Q: What does r²SCAN give for ZrAuGe2 (P4/nmm)?
A: The Zr NQCC (absolute value) is 0.326 MHz, the highest nuclear quadrupole resonance frequency of zirconium is 0.098 MHz, the zz component of the Au electric-field-gradient tensor in its principal axis system is 6.36 ×10²¹ V/m² and the EFG asymmetry parameter η at the Au site is 0.00.

Q: What does r²SCAN give for the 193Ir Mössbauer spectrum of IrSn (P6/mmm)?
A: The ΔEQ(Ir) is 3.08 mm/s, the zz component of the Ir electric-field-gradient tensor in its principal axis system is 17.9 ×10²¹ V/m² and the EFG asymmetry parameter η at the Ir site is 0.85.

Task: estimate the r2SCAN+SOC result for LaFeCuSi2 (lanthanum iron copper silicide) (I-4m2, No. 119).
Answer: Fe orbital moment for magnetization along [110] 0.061 μB and Fe orbital magnetic moment (spin quantization axis along c) 0.060 μB

Q: What does r²SCAN give for the 193Ir nuclear gamma resonance (NGR) spectrum of LaRuIrSi2 (lanthanum ruthenium iridium silicide) (I-4m2, No. 119)?
A: The ΔEQ(Ir) is 1.35 mm/s, the zz component of the Ir electric-field-gradient tensor in its principal axis system is 8.76 ×10²¹ V/m² and the EFG asymmetry parameter η at the Ir site is 0.00.

Task: estimate the r2SCAN+rVV10 result for the HfS2(0001) [P-3m1]/Ga2S3(010) [Cc] interface.
Answer: ideal work of separation (W_sep) 0.26 J m⁻², shortest interfacial contact distance 3.41 angstrom and interface dipole barrier -0.07 eV

Q: What does r2SCAN+U give for Ba2FePdO6 (barium iron palladium oxide) (Fm-3m, No. 225)?
A: The spontaneous magnetization is 0.090 T and the spin polarization at the Fermi level is -94 %.

Task: estimate the r2SCAN+SOC result for HfCrAl5 intermetallic (P4/mmm, No. 123).
Answer: Cr orbital magnetic moment (spin quantization axis along c) -0.007 μB, orbital moment per Hf atom (M ∥ a) 0.002 μB and orbital moment per Cr atom (M ∥ a) 0.011 μB

Q: What does r2SCAN+SOC give for Cs3Mo2I9 (P63/mmc)?
A: The magnetic anisotropy constant K is 0.0063 MJ/m³ and the magnetic anisotropy energy (MAE) is 0.012 meV per magnetic atom.

Task: estimate the r²SCAN result for V3Co2Pt2 intermetallic (Cmmm, No. 65).
Answer: net magnetization 0.03 μ_B/atom

Q: What does r2SCAN with HSE06 band edges give for a native B interstitial in cubic BAs (F-43m, No. 216) (in the growth limit that most favours this defect) (remark: further charges may be stable)?
A: The defect formation energy at the valence band maximum (q = +1) is 4.60 eV, the defect formation energy at the valence band maximum (q = 0) is 5.64 eV and the defect formation energy at the valence band maximum (q = -1) is 6.87 eV.

Q: What does r²SCAN give for CuTe on top of AlGaAs2(001)?
A: The specific interfacial energy is 0.00 J m⁻².

Q: What does r²SCAN give for Ba3LaO4 (Pmn21)?
A: The minimum La–O interatomic distance is 2.31 angstrom and the minimum Ba–O interatomic distance is 2.63 angstrom.